Computed values

elementary step CH$_3$C* → CH$_2$C* + H* on Si-terminated MoSi$_2$(10-11) (hexagonal phase) by optB88-vdW//rev-vdW-DF2 (remark: not checked against measurements) → reaction energy (each species adsorbed separately) -0.18 eV
Si(100)-(2×1) with every dimer capped by one OH and one H, the OH groups aligned on one side of the row, Cl atom (bonded to Si of the surface) of reacted BCl3 (split into BCl2HO (with OH from the slab, with no bond to the surface) and Cl (on Si)), adsorbed at a surface density of 0.85 × 10¹⁴ per cm² by PBEsol ΔSCF on r2SCAN+rVV10 geometries (remark: not checked against measurements; other products may be lower) → core-level Cl 2p3/2 binding-energy shift (relative to Cl bonded to B in gaseous BCl3) -3.30 eV
reaction (EtCp)* → cyclo[C(CHCH3)CHCHCHCH]* + H* on Ni-terminated δ-Ni2Si(100) (axes b < a < c) by optB88-vdW//rev-vdW-DF2 (remark: the same calculation in rev-vdW-DF2 missed its lab check) → activation barrier from the adsorbed reactant 0.67 eV
2H-Se$_2$W, point defect Sc$_{\mathrm{W}}$ by hybrid DFT (HSE06) → distance from the Sc atom to its nearest neighbour, Se (charge 0) 2.59 Å, displacement of the Sc atom from the lattice site (charge 0) 0.02 Å, distance from the Sc atom to its nearest neighbour, Se (charge -2) 2.59 Å, displacement of the Sc atom from the lattice site (charge -2) 0.01 Å, distance from the Sc atom to its nearest neighbour, Se (charge -3) 2.58 Å, displacement of the Sc atom from the lattice site (charge -3) 0.01 Å